Computed values

According to PBEsol, Mo<sub>2</sub>NbTa<sub>3</sub>(110) in No. 123 (4.5-Å-thick slab) has a near-Fermi-level density of states (DOS, window half-width ≈ 0.2 eV) of 1.281 states/eV per atom.
Experimentally, bulk Si (diamond structure, Fd-3m) has a band gap of 1.12 eV. According to PBEsol, Si-I(311) (H-capped slab of thickness 13.1 Å) has a theoretical VBM–CBM gap of 0.93 eV.